Computed values

Compound & Symmetry & System & Method & Remark & Result \\
\hline
Mo atom dissolved interstitially in amorphous Y2O3 & - & q = +3, midgap Fermi level, mean over the most stable site in each supercell & HSE06 on r2SCAN geometries & not checked against measurements; a learned potential made the glass; the glass settled further in some cells & solution energy with a gas-phase Mo atom as reference -5.24 eV \\
N6Ta5 & P63/mcm & bound O–vacancy pair, with the vacancy on the Ta site,, minimum-energy V_Ta site, O neighbors: 2 Ta + 4 N, incl. E_f(V_Ta), μ_O from O2(g), μ_Ta from elemental Ta & PBEsol on rescaled r2SCAN geometries & not checked against measurements; the real crystal is probably full of vacancies, unlike this ideal one; a site further from the vacancy may bind it more & solution energy E_sol excluding zero-point energy 1.83 eV; heat of solution with the ZPE correction calculated in r2SCAN 1.89 eV \\
Mo atom dissolved interstitially in amorphous TeO2 & - & q = +2, midgap Fermi level, mean over the most stable site in each supercell & r2SCAN+rVV10 on r2SCAN geometries & not checked against measurements; a learned potential made the glass & solution energy relative to bulk Mo -1.42 eV; solution energy with a gas-phase Mo atom as reference -7.41 eV \\
iridium oxide & P42/mnm & Sn on the O site (Sn_{O}) & optB86b-vdW on r2SCAN geometries & not checked against measurements & Sn impurity formation energy, referenced to bulk Sn and O2 6.53 eV \\
Al atom dissolved interstitially in amorphous TiB2 & - & largest interstitial voids as initial sites, relaxed, arithmetic mean over sites & r2SCAN & not checked against measurements; a learned potential made the glass; the glass settled further at some sites; an estimate, as the glass settled further at some sites & solution energy relative to bulk Al 0.15 eV \\
Ni2Si & Pnma & Na on Si's site, rich limits set by the pure elements or spontaneous vacancies, ignoring other compounds & PBEsol on r2SCAN geometries & not checked against measurements & solution energy of Na under Ni-rich conditions, relative to bulk Na 1.51 eV; solution energy of Na under Si-rich conditions, relative to bulk Na 3.38 eV \\
nickel disilicide & Fm-3m & bound C–vacancy pair, with the vacancy on the Si site,, C next to 4 Si, one Ni atom moved from its own site to a site of Si, including the vacancy's formation, C taken from diamond, removed Si referred to the pure element & RPBE on rescaled r2SCAN geometries & not checked against measurements & solution energy E_sol excluding zero-point energy 2.97 eV \\
NbAl3 & I4/mmm & Si on Al's site, the lowest of the inequivalent sites, rich limits set by the pure elements or spontaneous vacancies, ignoring other compounds & optB86b-vdW on r2SCAN geometries & not checked against measurements & solution energy of Si under Nb-rich conditions, relative to bulk Si -0.36 eV; solution energy of Si under Al-rich conditions, relative to bulk Si 0.20 eV \\
cobalt & Fm-3m & P–vacancy complex, FM, P–Co CN = 12, incl. E_f(vacancy), μ_P from PH3 less the released H2 & RPBE & not checked against measurements & solution energy E_sol excluding zero-point energy -0.30 eV; solution energy E_sol including zero-point energy -0.50 eV \\
non-crystalline GeSe2 & - & one Kr atom, lowest-energy site in one cell, centered 3.57 Å from the nearest atom of the pristine glass, shortest contact Kr–Se 3.72 Å & PBE0-D3(BJ) on r2SCAN+rVV10 geometries & not checked against measurements; a learned potential made the glass & E_sol (vs. free gas, < 0 if bound) -0.29 eV \\
W atom dissolved interstitially in amorphous LaAlO3 & - & q = +1, midgap Fermi level, mean over the most stable site in each supercell & r2SCAN & not checked against measurements; a learned potential made the glass & solution energy relative to bulk W 3.86 eV; solution energy with a gas-phase W atom as reference -4.06 eV \\
hafnium diboride & P6/mmm & Nb interstitial defect (Nb_{i}) & PBEsol on r2SCAN geometries & not checked against measurements; may not be converged with the cell's size; it pushes an atom of B off its site & solution energy of Nb relative to bulk Nb 14.44 eV \\
non-crystalline Ta2O5 & - & one Kr atom, lowest-energy site in one cell, centered 2.81 Å from the nearest atom of the pristine glass, shortest contact Kr–O 2.96 Å & r2SCAN on r2SCAN+rVV10 geometries & not checked against measurements; a learned potential made the glass & E_sol (vs. free gas, < 0 if bound) 0.44 eV \\
NbC & Fm-3m & Cr on Nb's site, rich limits set by the pure elements or spontaneous vacancies, ignoring other compounds & optB86b-vdW on r2SCAN geometries & not checked against measurements & solution energy of Cr under Nb-rich conditions, relative to bulk Cr 0.75 eV; solution energy of Cr under C-rich conditions, relative to bulk Cr 0.63 eV \\
trimolybdenum silicide & Pm-3n & Hf on the Si site (Hf_{Si}), chemical-potential range limited by precipitation of the pure elements or by vacancies forming spontaneously, without other compounds as competing phases & PBEsol on r2SCAN geometries & not checked against measurements & solution energy of Hf under Mo-rich conditions, relative to bulk Hf 0.90 eV; solution energy of Hf under Si-rich conditions, relative to bulk Hf 2.38 eV \\
titanium silicon carbide & P63/mmc & Sn on the C site (Sn_{C}) & r2SCAN & not checked against measurements & defect formation energy of dissolved Sn, carbon chemical potential from diamond, Sn from its bulk 7.40 eV \\
non-crystalline GeS2 & - & one CH4 molecule, lowest-energy site in one cell, centered 3.13 Å from the nearest atom of the pristine glass, shortest contact H–S 2.91 Å & r2SCAN+rVV10 & not checked against measurements; a learned potential made the glass & E_sol (vs. free gas, < 0 if bound) -0.22 eV; ZPE correction to the solution energy 0.04 eV \\
an extra Mn atom in organosilicate glass (SiCOH) with two methyl groups to three Si & - & charge +1, Fermi level at mid-gap, mean over cells' lowest sites & HSE06 on r2SCAN geometries & not checked against measurements; the glass is a bond-switching model & solution energy with a gas-phase Mn atom as reference -0.65 eV \\
TiSi2 & Fddd & K on Ti's site, rich limits set by the pure elements or spontaneous vacancies, ignoring other compounds & RPBE on r2SCAN geometries & not checked against measurements & solution energy of K under Ti-rich conditions, relative to bulk K 7.42 eV; solution energy of K under Si-rich conditions, relative to bulk K 5.87 eV \\
niobium diboride & P6/mmm & In on the Nb site (In_{Nb}) & PBEsol on r2SCAN geometries & not checked against measurements & solution energy of In relative to bulk In and bulk Nb 5.54 eV \\
diniobium nitride & P-31m & Be on the Nb site (Be_{Nb}), chemical-potential range limited by precipitation of the pure elements or by vacancies forming spontaneously, without other compounds as competing phases & r2SCAN & not checked against measurements & solution energy of Be under Nb-rich conditions, relative to bulk Be 2.41 eV; solution energy of Be under N-rich conditions, relative to bulk Be 0.83 eV \\
tungsten disilicide & I4/mmm & Re interstitial defect (Re_{i}) & optB86b-vdW on r2SCAN geometries & not checked against measurements; may not be converged with the cell's size & solution energy of Re relative to bulk Re 7.73 eV \\
NiAl & Pm-3m & Y on Ni's site & r2SCAN & not checked against measurements; may not be converged with the cell's size & solution energy of Y relative to bulk Y and bulk Ni 4.05 eV \\
tantalum diboride & P6/mmm & bound O–vacancy pair, with the vacancy on the B site,, O coordinated by 1 B, vacancy formation energy included, O referenced to gas-phase O2 and removed B to elemental B & PBEsol on rescaled r2SCAN geometries & not checked against measurements; the real crystal is probably full of vacancies, unlike this ideal one & solution energy E_sol excluding zero-point energy 0.62 eV; heat of solution with the ZPE correction calculated in r2SCAN 0.67 eV \\